Computed values

- zircon-type hafnium silicate, Fe<sub>i</sub> center: r2SCAN with HSE06 band edges (remark: a lower state may be missing) lowest value of q among the stable charge states -2 e